When Zn diffusion along the Σ3 (112)[1-10] symmetric tilt grain boundary in fcc Rh is calculated with PBEsol (remark: the same calculation in r2SCAN missed its lab check), the migration energy of the Zn–vacancy pair on Rh sites along [1-10] is 1.06 eV, the migration energy of the Zn–vacancy pair on Rh sites along [11-1] is 1.05 eV and the Em of the Zn interstitial/interstitialcy along [1-10] is 0.95 eV.